compound  space group  case  theory  mean C–C distance (defect C to 3 neighbours) [Å]  mean separation of the defect's oxygen atom from 3 neighbouring silicon atoms [Å]
4H-silicon carbide  P6_3mc  C_{Si}–O_{C} complex, 4H host, defect with charge +1 and Cs point-group symmetry  RPBE at r2SCAN's lattice  1.564  1.845